Crystal; Symmetry; Functional; Result
FeCo₇; P6̄m2; SevenNet-l3i5 (machine-learned potential); "G_VRH 72.09 GPa; Young's modulus E in the Hill approximation 178.0 GPa; frequency of the highest optical mode at Γ in the computed cell 277.6 1/cm; ΔH_mix from the P63/mmc end members Co and Fe -19.82 meV per atom; ν_VRH 0.234; aggregate compressional wave velocity VP 4.809 km s⁻¹"
Rb₂AgSb; Cmcm; DFT (PBEsol); "G_VRH 7.76 GPa; Young's modulus E in the Hill approximation 20.24 GPa; ν_VRH 0.304"
Sr₂TeSe; P4/mmm; DFT (PBEsol); "G_VRH 24.80 GPa; Young's modulus E in the Hill approximation 61.55 GPa; frequency of the highest optical mode at Γ in the computed cell 154.3 1/cm; ΔH_mix relative to SrTe (Fm3̄m) and SrSe (Fm3̄m) 39.85 meV per atom; ν_VRH 0.241; aggregate compressional wave velocity VP 3.899 km s⁻¹"
Y₂ScInN₄; Cm; PET-MAD-S 1.6 (machine-learned potential); "G_VRH 101.0 GPa; Young's modulus E in the Hill approximation 252.6 GPa; ν_VRH 0.250; aggregate compressional wave velocity VP 7.044 km s⁻¹; transverse wave speed cT in a polycrystalline solid 4.069 km s⁻¹; Debye temperature from elastic wave velocities 566.4 K"
ScIrSi₃; I4mm; MACE-MPA-0 (machine-learned potential); "G_VRH 39.23 GPa; Young's modulus E in the Hill approximation 107.4 GPa; elastic tensor component C11 161.0 GPa; elastic tensor component C12 101.2 GPa; elastic tensor component C13 117.6 GPa; elastic tensor component C33 278.9 GPa"
MgZn₅O₆; Cm; MACE-MPA-0+D3(BJ) (machine-learned potential); "G_VRH 39.86 GPa; Young's modulus E in the Hill approximation 109.1 GPa"
MgCd₃O₄; Pm3̄m; SevenNet-l3i5 (machine-learned potential); "G_VRH 49.95 GPa; Young's modulus E in the Hill approximation 132.8 GPa; ν_VRH 0.330; aggregate compressional wave velocity VP 5.362 km s⁻¹; transverse wave speed cT in a polycrystalline solid 2.703 km s⁻¹; Debye temperature from elastic wave velocities 384.5 K"
Y₂NiPtSb₂; P4̄m2; DFT (PBE); "G_VRH 50.50 GPa; Young's modulus E in the Hill approximation 128.4 GPa; ΔH_mix relative to YNiSb (F4̄3m) and YPtSb (F4̄3m) 11.58 meV per atom; ν_VRH 0.272; aggregate compressional wave velocity VP 4.441 km s⁻¹; transverse wave speed cT in a polycrystalline solid 2.487 km s⁻¹"
InGaAlAs₃; Pm; PET-OMat-S (machine-learned potential); "G_VRH 32.86 GPa; Young's modulus E in the Hill approximation 82.71 GPa; frequency of the highest optical mode at Γ in the computed cell 341.9 1/cm; ΔH_mix relative to In₂AlAs₃ (Pm) and Ga₂AlAs₃ (Pm) 8.389 meV per atom; ν_VRH 0.259; estimated Vickers hardness (empirical correlation) 4.962 GPa"
SnGeSi10; Cm; PET-MAD-S 1.6 (machine-learned potential); "G_VRH 50.51 GPa; Young's modulus E in the Hill approximation 125.4 GPa; ν_VRH 0.241; estimated Vickers hardness (empirical correlation) 7.627 GPa"
Fe₂SeTe; P6̄m2; PET-OMat-S (machine-learned potential); "G_VRH 16.51 GPa; Young's modulus E in the Hill approximation 45.35 GPa; elastic tensor component C11 110.8 GPa; elastic tensor component C12 76.00 GPa; elastic tensor component C13 39.10 GPa; elastic tensor component C33 59.57 GPa"
AuCuSn₈; C222; PET-MAD-S 1.6 (machine-learned potential); "G_VRH 14.45 GPa; Young's modulus E in the Hill approximation 39.79 GPa"